crystal & case & method & remark & result \\
\hline
amorphous SiO$_{2}$ with 4.1 OH per 100 Å² of surface & reaction O-[C3H9Si]* + Ru(EtCp)2 → O-Ru(EtCp)* + [C3H9Si]EtCp (Ru(EtCp)2 = bis(ethylcyclopentadienyl)ruthenium) at a full inhibitor layer of (diethylamino)trimethylsilane (bound by SiMe3(NEt2) + H* → SiC3H9* + C4H11N; 2.8 per nm²), lateral cell area 1.45 nm², under 10 Pa of gas & transition-state theory on rev-vdW-DF2//r2SCAN+rVV10 & not checked against measurements; a structure isn't fully relaxed; from a constrained structure, not a true saddle; one patch of a glass that a learned potential made; the final products' energy is unknown; the slab has a lower form; with estimated vibrations & base-10 logarithm of the per-site net rate in s⁻¹ at 150 °C, assuming no competing reactions -31.8; base-10 logarithm of the per-site net rate in s⁻¹ at 250 °C, assuming no competing reactions -26.4; base-10 logarithm of the per-site net rate in s⁻¹ at 350 °C, assuming no competing reactions -22.7 \\
clean Cu(111) & reaction Ru(tmm)(CO)3 → Ru(CO)3* + tmm* (Ru(tmm)(CO)3 = tricarbonyl(trimethylenemethane)ruthenium) at a full inhibitor layer of CF3COOH (bound by CF3COOH → C2O2F3* + ½ H2; 6.1 per nm²), lateral cell area 1.48 nm², under 10 Pa of gas & transition-state theory on optB88-vdW//r2SCAN+rVV10 & not checked against measurements; a surface atom is drawn up, over an unknown barrier; from a constrained structure, not a true saddle; the final products' energy is unknown; with estimated vibrations & base-10 logarithm of the per-site net rate in s⁻¹ at 150 °C, assuming no competing reactions -32.0; base-10 logarithm of the per-site net rate in s⁻¹ at 250 °C, assuming no competing reactions -26.0; base-10 logarithm of the per-site net rate in s⁻¹ at 350 °C, assuming no competing reactions -21.8 \\
amorphous TiO$_{2}$ with 4.1 OH per 100 Å² of surface & reaction [C6H6N]* + MoCl5 → Cl* + [C6H6N]MoCl4 at a full inhibitor layer of aniline (bound by aniline + OH* → C6H6N* + H2O; 2.7 per nm²), less one molecule per cell,, lateral cell area 1.46 nm², under 10 Pa of gas & transition-state theory on rev-vdW-DF2//r2SCAN+rVV10 & not checked against measurements; from a constrained structure, not a true saddle; in the adsorbed product the ligand only bridges to the surface; one patch of a glass that a learned potential made; the products lie above the transition state; the separated products may be too high; with estimated vibrations & base-10 logarithm of the per-site net rate in s⁻¹ at 250 °C, assuming no competing reactions 4.1; base-10 logarithm of the per-site net rate in s⁻¹ at 400 °C, assuming no competing reactions 4.1; base-10 logarithm of the per-site net rate in s⁻¹ at 550 °C, assuming no competing reactions 4.0 \\
molybdenum (110) surface with an ordered (2×1) oxygen adlayer in three-fold hollows at half-monolayer coverage & reaction Ru(dmbd)(CO)3 → Ru(dmbd)(CO)2* + CO* (Ru(dmbd)(CO)3 = tricarbonyl(2,3-dimethylbutadiene)ruthenium), lateral cell area 1.12 nm², under 10 Pa of gas & transition-state theory on rev-vdW-DF2//r2SCAN+rVV10 & this method missed its lab check on sticking probabilities; includes a rearrangement of the surface; the product can fall back, so it assumes a further step that takes 1 s; the product is barely a minimum & base-10 logarithm of the per-site net rate in s⁻¹ at 150 °C, assuming no competing reactions -2.0; base-10 logarithm of the per-site net rate in s⁻¹ at 250 °C, assuming no competing reactions -1.5; base-10 logarithm of the per-site net rate in s⁻¹ at 350 °C, assuming no competing reactions -2.4; base-10 logarithm of the per-site net rate in s⁻¹ at 450 °C, assuming no competing reactions -4.3 \\
NH$_{2}$/NH-terminated amorphous Si$_{3}$N$_{4}$ (4.3 NH$_{2}$/nm², 4.3 NH/nm²) & reaction N-[C3H7Cl2Si]* + MoO2Cl2 → N-MoOCl2(O[C3H7Cl2Si])* at a full inhibitor layer of trichloro(propyl)silane (bound by Si(nPr)Cl3 + H* → SiC3H7Cl2* + HCl; 2.6 per nm²), lateral cell area 1.16 nm², under 10 Pa of gas & transition-state theory on rev-vdW-DF2//r2SCAN+rVV10 & not checked against measurements; its edge-sharing tetrahedra may be unusually reactive; one patch of a glass that a learned potential made; the product can fall back, so it assumes a further step that takes 1 s; the slab has a lower form; the top may be a constrained point on the way into the layer; with estimated vibrations & base-10 logarithm of the per-site net rate in s⁻¹ at 250 °C, assuming no competing reactions -19.6; base-10 logarithm of the per-site net rate in s⁻¹ at 400 °C, assuming no competing reactions -15.3; base-10 logarithm of the per-site net rate in s⁻¹ at 550 °C, assuming no competing reactions -13.7 \\
amorphous Al$_{2}$O$_{3}$ with 7.2 OH per 100 Å² of surface & reaction Mo(CO)6 → Mo(CO)5* + CO at a full inhibitor layer of 1-octanethiol (bound by OctSH + OH* → C8H17S* + H2O; 4.5 per nm²), less one molecule per cell,, lateral cell area 1.11 nm², under 10 Pa of gas & transition-state theory on rev-vdW-DF2//r2SCAN+rVV10 & not checked against measurements; from a constrained structure, not a true saddle; one patch of a glass that a learned potential made; the final products' energy is unknown; the slab has a lower form; with estimated vibrations & base-10 logarithm of the per-site net rate in s⁻¹ at 150 °C, assuming no competing reactions -48.1; base-10 logarithm of the per-site net rate in s⁻¹ at 250 °C, assuming no competing reactions -39.0; base-10 logarithm of the per-site net rate in s⁻¹ at 350 °C, assuming no competing reactions -32.7 \\
clean W(110) & reaction Ru(tmm)(CO)3 → C7H5O3Ru* + H* (by C-H scission; Ru(tmm)(CO)3 = tricarbonyl(trimethylenemethane)ruthenium) at a full inhibitor layer of ethanol (bound by EtOH → C2H5O* + ½ H2; 6.7 per nm²), less one molecule per cell,, lateral cell area 1.48 nm², under 10 Pa of gas & transition-state theory on optB88-vdW//r2SCAN+rVV10 & not checked against measurements; assumes that the H is carried off; other bonds change too; the inhibitors move aside, over an unknown barrier; the reference layer relaxed to a lower form; with estimated vibrations & base-10 logarithm of the per-site net rate in s⁻¹ at 150 °C, assuming no competing reactions -7.6; base-10 logarithm of the per-site net rate in s⁻¹ at 250 °C, assuming no competing reactions -6.8; base-10 logarithm of the per-site net rate in s⁻¹ at 350 °C, assuming no competing reactions -6.2 \\
W native oxide, modeled as a-WO$_{3}$ with 4.1 OH/nm² & reaction O-H* + Ru(cymene)(chd) → O-Ru(chd)(cymene·H)* (Ru(cymene)(chd) = (1,3-cyclohexadiene)(p-cymene)ruthenium), lateral cell area 1.46 nm², under 10 Pa of gas & transition-state theory on HSE06-D3(BJ)//r2SCAN+rVV10 & r2SCAN+rVV10 missed its lab check on sticking probabilities; a lower path may exist; an electron probably moves on adsorption; its electronic state is in doubt; one patch of a glass that a learned potential made; the adsorbed molecule is an ion; the product can fall back, so it assumes a further step that takes 1 s & base-10 logarithm of the per-site net rate in s⁻¹ at 150 °C, assuming no competing reactions -10.3; base-10 logarithm of the per-site net rate in s⁻¹ at 250 °C, assuming no competing reactions -8.5; base-10 logarithm of the per-site net rate in s⁻¹ at 350 °C, assuming no competing reactions -7.3; base-10 logarithm of the per-site net rate in s⁻¹ at 450 °C, assuming no competing reactions -7.4 \\
clean (100) surface of TiN & reaction Ru(EtCp)2 → C14H17Ru* + H* (by C-H scission, on the surface's metal atoms; Ru(EtCp)2 = bis(ethylcyclopentadienyl)ruthenium) at a full inhibitor layer of butanal (bound by butanal → C4H7O* + ½ H2; 5.6 per nm²), less one molecule per cell,, lateral cell area 1.78 nm², under 10 Pa of gas & transition-state theory on optB88-vdW//r2SCAN+rVV10 & not checked against measurements; a higher saddle may lie on the way; an unconfirmed saddle; assumes that the H is carried off; with estimated vibrations & base-10 logarithm of the per-site net rate in s⁻¹ at 150 °C, assuming no competing reactions -17.1; base-10 logarithm of the per-site net rate in s⁻¹ at 250 °C, assuming no competing reactions -14.0; base-10 logarithm of the per-site net rate in s⁻¹ at 350 °C, assuming no competing reactions -11.9 \\
amorphous HfO$_{2}$ with 6.7 OH per 100 Å² of surface & reaction Hf(NMe2)4 → HfC8H24N4(H)* (in which the surface's O-H bond parts, with what it took from the surface in brackets; Hf(NMe2)4 = tetrakis(dimethylamido)hafnium) at a full inhibitor layer of (diethylamino)trimethylsilane (bound by SiMe3(NEt2) + H* → SiC3H9* + C4H11N; 2.5 per nm²), less one molecule per cell,, lateral cell area 1.19 nm², under 10 Pa of gas & transition-state theory on HSE06-D3(BJ)//r2SCAN+rVV10 & not checked against measurements; a product has no bond to the surface, and might desorb; one patch of a glass that a learned potential made; the product can fall back, so it assumes a further step that takes 1 s; with estimated vibrations & base-10 logarithm of the per-site net rate in s⁻¹ at 150 °C, assuming no competing reactions -11.6; base-10 logarithm of the per-site net rate in s⁻¹ at 250 °C, assuming no competing reactions -13.4; base-10 logarithm of the per-site net rate in s⁻¹ at 350 °C, assuming no competing reactions -14.6 \\
Si(110):H with one Si–H bond per top-layer atom & reaction Si-H* + SiH3Cl → Si-Cl* + SiH4, lateral cell area 1.25 nm², under 10 Pa of gas & transition-state theory on r2SCAN+rVV10 & this method missed its lab check on sticking probabilities & base-10 logarithm of the per-site net rate in s⁻¹ at 150 °C, assuming no competing reactions -19.6; base-10 logarithm of the per-site net rate in s⁻¹ at 250 °C, assuming no competing reactions -15.7; base-10 logarithm of the per-site net rate in s⁻¹ at 350 °C, assuming no competing reactions -13.0; base-10 logarithm of the per-site net rate in s⁻¹ at 450 °C, assuming no competing reactions -11.1 \\
clean Ru(0001) & reaction AlMe2(OiPr) → AlMe(OiPr)* + Me* (AlMe2(OiPr) = isopropoxodimethylaluminium) at a full inhibitor layer of butanethiol (bound by BuSH → C4H9S* + ½ H2; 5.7 per nm²), lateral cell area 1.57 nm², under 10 Pa of gas & transition-state theory on optB88-vdW//r2SCAN+rVV10 & not checked against measurements; an unconfirmed saddle; the inhibitors move aside, over an unknown barrier; the product can fall back, so it assumes a further step that takes 1 s; with estimated vibrations & base-10 logarithm of the per-site net rate in s⁻¹ at 150 °C, assuming no competing reactions -34.5; base-10 logarithm of the per-site net rate in s⁻¹ at 250 °C, assuming no competing reactions -30.9; base-10 logarithm of the per-site net rate in s⁻¹ at 350 °C, assuming no competing reactions -28.4 \\
wz-CoO(0001) with 5.7 bridging OH nm⁻², as a model of the native oxide on cobalt & reaction O-H* + Ru(EtCp)2 → O-Ru(EtCp)* + EtCpH (Ru(EtCp)2 = bis(ethylcyclopentadienyl)ruthenium) at a full inhibitor layer of aniline (bound by aniline + OH* → C6H6N* + H2O; 3.6 per nm²), lateral cell area 1.40 nm², under 10 Pa of gas & transition-state theory on r2SCAN+rVV10 & not checked against measurements; a higher saddle may lie on the way; an unconfirmed saddle; other bonds change too; with estimated vibrations & base-10 logarithm of the per-site net rate in s⁻¹ at 150 °C, assuming no competing reactions -30.3; base-10 logarithm of the per-site net rate in s⁻¹ at 250 °C, assuming no competing reactions -24.7; base-10 logarithm of the per-site net rate in s⁻¹ at 350 °C, assuming no competing reactions -20.9 \\
Si0.5Ge0.5(100)-(2×1), with one H on each dimer atom & reaction Ge-H* + GeH4 → Ge-GeH3* + H2, 1.22 nm² cell, gas at 10 Pa & transition-state theory on HSE06-D3(BJ)//r2SCAN+rVV10 & r2SCAN+rVV10 missed its lab check on sticking probabilities; one random arrangement of the alloy & base-10 logarithm of the per-site net rate in s⁻¹ at 150 °C, assuming no competing reactions -18.7; base-10 logarithm of the per-site net rate in s⁻¹ at 250 °C, assuming no competing reactions -14.7; base-10 logarithm of the per-site net rate in s⁻¹ at 350 °C, assuming no competing reactions -11.9; base-10 logarithm of the per-site net rate in s⁻¹ at 450 °C, assuming no competing reactions -9.9 \\
amorphous Ta$_{2}$O$_{5}$ with 4.7 OH per 100 Å² of surface & reaction Hf(NMe2)4 → HfC8H24N4(H2)* (in which the surface's O-H bond parts, with what it took from the surface in brackets; Hf(NMe2)4 = tetrakis(dimethylamido)hafnium) at a full inhibitor layer of trimethoxy(propyl)silane (bound by Si(nPr)(OMe)3 + H* → SiC5H13O2* + CH4O; 1.6 per nm²), lateral cell area 1.27 nm², under 10 Pa of gas & transition-state theory on HSE06-D3(BJ)//r2SCAN+rVV10 & not checked against measurements; from a constrained structure, not a true saddle; one patch of a glass that a learned potential made; the product can fall back, so it assumes a further step that takes 1 s; the slab has a lower form; the top may be a constrained point on the way into the layer; with estimated vibrations & base-10 logarithm of the per-site net rate in s⁻¹ at 150 °C, assuming no competing reactions -12.8; base-10 logarithm of the per-site net rate in s⁻¹ at 250 °C, assuming no competing reactions -14.1; base-10 logarithm of the per-site net rate in s⁻¹ at 350 °C, assuming no competing reactions -15.0 \\
clean Co(0001) & reaction C6H17N2Si* + H2O → SiMe2(NMe2)2 + OH* at a full inhibitor layer of bis(dimethylamino)dimethylsilane (bound by SiMe2(NMe2)2 → SiC6H17N2* + ½ H2; 0.7 per nm²), lateral cell area 1.47 nm², under 10 Pa of gas & transition-state theory on r2SCAN+rVV10 & this method missed its lab check on layers' densities and losses & base-10 logarithm of the per-site net rate in s⁻¹ at 150 °C, assuming no competing reactions -4.8; base-10 logarithm of the per-site net rate in s⁻¹ at 250 °C, assuming no competing reactions -3.7; base-10 logarithm of the per-site net rate in s⁻¹ at 350 °C, assuming no competing reactions -3.0; base-10 logarithm of the per-site net rate in s⁻¹ at 450 °C, assuming no competing reactions -2.4 \\